DFT results

Formula	Space group	Case	Functional	Remark	Result
Y₄Si₂SeS	R3m	-	r²SCAN	-	volume 24.7 Å³ per atom
CaB2GeO6	R-3	-	r²SCAN	-	bulk modulus 143 GPa
InAl₄N₂P₃	R3m	-	r²SCAN	doubtful: the gap is so narrow that the bands may be inverted	hole mass (harmonic mean over directions) 0.326 m_e
Ge₂H₇NS	Cc	-	r2SCAN+rVV10+SOC	-	hole mass (harmonic mean over directions) 1.723 m_e
CuIn₆Sb₂	P6̄2c	-	r²SCAN	-	density 7.063 g/cm³; mean distance to the nearest neighbour 2.930 Å; lattice constant a 7.980 Å; lattice constant c 8.491 Å
GaSCl	P3m1	-	HSE06+D3	-	theoretical band gap 3.89 eV
Cu₂ScAlSe₄	I4̄2m	-	GGA-PBEsol	-	volume 22.4 Å³ per atom
Sb₃Cl₁₄Br	I4/m	-	r2SCAN0	-	theoretical smallest direct gap 2.151 eV
CaNb₂S₆	C2/m	-	GGA-PBEsol	-	lowest optical phonon at the zone centre (negative if imaginary) 54.73 cm⁻¹
Co₈Ag	I4/mmm	-	r²SCAN	-	density of states within about 0.2 eV of the Fermi level 0.941 states/eV per atom; spin polarisation near the Fermi level -74.33 %; largest spin moment on one atom 1.966 μB
C2H12N12O4	C2/c	at 1 GPa	r2SCAN+D4	-	electron effective mass 7.16 electron masses
MgHf₃N₄	I4/mmm	+2.25% uniaxial strain along [001]	GGA-PBEsol	-	density of states within about 0.2 eV of the Fermi level 0.193 states/eV per atom; energy relative to the unstrained cell 7.841 meV/atom; uniaxial stress, positive in tension 9.868 GPa
ZrMn4In	F-43m	spins parallel	HSE	-	density of states within about 0.2 eV of the Fermi level 0.339 states/eV per atom; spin polarisation near the Fermi level 37.54 %; largest spin moment on one atom 3.480 μB
Ca₂NiO₃F	P4/nmm	-	r²SCAN	-	density of states within about 0.4 eV of the Fermi level 0.171 states/eV per atom; spin polarisation near the Fermi level 63.14 %; shear modulus (Hill average) 54.18 GPa; Young's modulus (Hill average) 142.9 GPa; elastic constant C11 221.1 GPa; elastic constant C12 86.79 GPa
Ir₅Fe	Pm	at 4 GPa	r²SCAN	-	magnetic moment 0.51 μB per atom
Ni₅Si	P6̄2m	+2.25% uniaxial strain along [11-20]	r²SCAN	-	lattice constant a 4.237 Å; lattice constant c 3.979 Å; density 8.495 g/cm³; mean distance to the nearest neighbour 2.419 Å; shortest distance from Si to its first shell of neighbours 2.417 Å; longest distance from Si to its first shell of neighbours 2.493 Å